DFT results

At the HSE06-D3(BJ)//r2SCAN+rVV10 with a ωB97M-V cluster correction level, the reaction O-H* + SiH3(NiPr2) → O-SiH2(NiPr2)* + H2 (first ligand exchange) on amorphous SiO2 with 4.1 OH per nm² (1.45 nm² cell) (remark: r2SCAN+rVV10 missed its lab check on barriers; includes a rearrangement after desorption; one patch of a glass that a learned potential made) shows an overall barrier (largest rise from any state to a later one, desorption included) of 1.51 eV.